Simulation summary

Q: What does r2SCAN on HSE06 geometries give for the (F(N)–In(Ga)) defect complex in hexagonal GaN (charge +1, spin 1/2, about Cs symmetry, nucleus: Ga with 4 N at 1.93 to 1.99 Å, 5.23 Å from the atom with the most spin) (remark: this charge is never the stable one; the isotropic part lacks core polarization; in a test radical the isotropic part was over 25% off the all-electron value)?
A: The gallium-69 contact hyperfine constant is 27.7 MHz and the dipolar hyperfine coupling T(⁶⁹Ga) (A∥ = A_iso + 2T) is 1.64 MHz.

Q: What does DD-PBE0 on HSE06 geometries give for the (Al(Ga)–Mg(Ga)) defect complex in beta-Ga2O3 (charge +1, spin 1, on the Ga site with 6 O at a mean 2.00 Å and the Ga site with 6 O at a mean 2.00 Å, about C1 symmetry, nucleus: Ga with 4 O at 1.81 to 1.92 Å, 1.92 Å from the atom with the most spin) (remark: the isotropic part lacks core polarization)?
A: The gallium-69 contact hyperfine constant is -38.5 MHz and the dipolar hyperfine coupling T(⁶⁹Ga) (A∥ = A_iso + 2T) is 1.08 MHz.

Q: What does PBEsol on HSE06 geometries give for the point defect Pd(Ga) in zincblende GaAs (F-43m) (charge 0, spin 3/2, about Td symmetry, nucleus: Ga with 4 As at 2.45 Å, 6.92 Å from the atom with the most spin, mean of 12 alike) (remark: the ground state is unsure; the isotropic part lacks core polarization)?
A: The gallium-69 contact hyperfine constant is 1.31 MHz and the dipolar hyperfine coupling T(⁶⁹Ga) (A∥ = A_iso + 2T) is 0.23 MHz.